Computed values

Within DFT-r2SCAN, KSrBi2 (C2/m) is found to have an enthalpy of formation of -0.65 eV atom⁻¹.
TcPt8Ga7Sn8 (F-43m) (spin-unpolarized) was studied in DFT-r2SCAN, where its enthalpy of formation equals -0.47 eV atom⁻¹.
Within r2SCAN+rVV10, Cu2GeSe2S (Cc) is found to have an enthalpy of formation of -0.31 eV atom⁻¹.
AgAlSnS4 (I-4) was studied in DFT-r2SCAN, where its enthalpy of formation equals -0.71 eV atom⁻¹.
TaPd7 (I4/mmm) was studied in DFT-r2SCAN, where its enthalpy of formation equals -0.33 eV atom⁻¹.
Within DFT-r2SCAN, La9In3O2 (P-3m1) is found to have an enthalpy of formation of -1.19 eV atom⁻¹.
Sr7Cu16GaO24 (P1) was studied in r2SCAN+U, where its enthalpy of formation equals -1.49 eV atom⁻¹.
Within DFT-r2SCAN, Nd5Sb3 (P6_3/mcm) is found to have an enthalpy of formation of -1.15 eV atom⁻¹.
InGaTe3 (Cc) was studied in r2SCAN+rVV10, where its enthalpy of formation equals -0.40 eV atom⁻¹.
SmPt3Se4 (Pm-3n) was studied in DFT-r2SCAN, where its enthalpy of formation equals -0.84 eV atom⁻¹.
Within DFT-r2SCAN, SrGdRh4 (F-43m) is found to have an enthalpy of formation of -0.50 eV atom⁻¹.
barium metatantalate (BaTa2O6) (P-31m) was studied in r2SCANh, where its enthalpy of formation equals -3.28 eV atom⁻¹.
Sr2VO4 (P-1) was studied in r2SCAN+U, where its enthalpy of formation equals -3.01 eV atom⁻¹.
Within DFT-r2SCAN, Ce2Zn (I4/mmm) is found to have an enthalpy of formation of -0.13 eV atom⁻¹.
Co8Si15P (F-43m) (no spin) was studied in DFT-r2SCAN, where its enthalpy of formation equals -0.40 eV atom⁻¹.
Within r2SCAN+rVV10, Hg8Cd3MnTe12 (P1) is found to have an enthalpy of formation of -0.28 eV atom⁻¹.
Within DFT-r2SCAN, Zr4TiN5 (I4/m) is found to have an enthalpy of formation of -1.91 eV atom⁻¹.
Y3Sc2Zr3N8 (R-3m) was studied in DFT-r2SCAN, where its enthalpy of formation equals -2.02 eV atom⁻¹.
Within r2SCAN+U, γ-CoV2O6 (P-1) is found to have an enthalpy of formation of -2.12 eV atom⁻¹.
Within DFT-r2SCAN, CaRu4B4 (P4_2/n) is found to have an enthalpy of formation of -0.41 eV atom⁻¹.
Within HSE06+D3, Ag2PbHgTe2Se2 (C2) is found to have an enthalpy of formation of -0.11 eV atom⁻¹.
Within DFT-r2SCAN, ZnZrNb2O8 (P2/c) is found to have an enthalpy of formation of -2.92 eV atom⁻¹.
Within DFT-r2SCAN, Mn2FeGa3 (Cmce) is found to have an enthalpy of formation of -0.19 eV atom⁻¹.
Within rev-vdW-DF2, Pt11PS24 (R-3) is found to have an enthalpy of formation of -0.38 eV atom⁻¹.
Within r2SCAN+rVV10, Zr3AsTe3 (P3m1) is found to have an enthalpy of formation of -1.13 eV atom⁻¹.
Within DFT-r2SCAN, Sc30Ti6N37 (P1) (no spin) is found to have an enthalpy of formation of -2.05 eV atom⁻¹.
MnFe8Ga7Te8O48 (C2) was studied in DFT-HSE06, where its enthalpy of formation equals -1.40 eV atom⁻¹.
K5Bi4 (C2/m) was studied in r2SCAN+rVV10, where its enthalpy of formation equals -0.48 eV atom⁻¹.
SrAuIn3 (I4mm) was studied in DFT-r2SCAN, where its enthalpy of formation equals -0.56 eV atom⁻¹.
Au3In20CrSe32 (Fmm2) was studied in r2SCAN+rVV10, where its enthalpy of formation equals -0.60 eV atom⁻¹.
Y4Al2N (I4/mmm) was studied in r2SCAN+rVV10, where its enthalpy of formation equals -0.76 eV atom⁻¹.
MnFeAl2 (P4/mmm) (spin-unpolarized) was studied in DFT-r2SCAN, where its enthalpy of formation equals 0.05 eV atom⁻¹.